Calculated properties

At the r2SCAN meta-GGA level, tetragonal Al8Fe4Ca(101) surface in I4/mmm, tetragonal shows a surface energy of 1.70 J/m2.
According to HSEsol, chalcopyrite ZnSiAs2 in I-42d, tetragonal has a theoretical least direct gap of 1.66 eV, a theoretical band gap with spin-orbit coupling of 1.59 eV, a density of 4.79 g/cm³ and an energy above competing phases of -106 meV/atom. Experiment gives it a smallest direct gap of 2.13 eV (chalcopyrite, 298 K), a band gap of 1.7 eV (chalcopyrite, 298 K) and a density of 4.69 g/cm³ (298 K, pycnometry).
According to BEEF-vdW, hexagonal Re2N in P63/mmc, hexagonal (compare: mixture) has a formation energy in BEEF-vdW of 0.088 eV per atom, a spread of the formation energy over BEEF-vdW's ensemble of 0.114 eV per atom, a spread of the energy above the mixture of its competing phases of 44 meV per atom and a share of the ensemble in which it lies below the mixture of its competing phases of 2 %. When Re2N (phase not stated) is measured, the formation enthalpy is 1 kcal/mol (298 K).
At the r2SCAN+rVV10 level, FeSi-type ZrSb(100) surface shows a surface energy of 1.31 J/m2.
According to r2SCAN meta-GGA, rhombohedral TaInCa2O6(10-10) surface in R3, rhombohedral has a surface energy of 1.48 J/m2.
At the r2SCAN+rVV10 level, rhombohedral Au3Cs3As2 in R-3m, rhombohedral shows a shear modulus of 8 GPa and a Young's modulus of 22 GPa.
According to HSE06 hybrid DFT, rhombohedral NiSnB2O6 in R-3, rhombohedral has a theoretical band gap of 5.05 eV.
At the r2SCAN+U level, triclinic CuGd3O6 in P-1, triclinic (temperature: 300) shows a share of the heat-carrying phonons' scattering that is by four-phonon collisions at 300 K by the Boltzmann equation in r2SCAN+U of 13.9 % and a free path beyond which half of the heat is carried at 300 K by the Boltzmann equation in r2SCAN+U of 17.4 nm.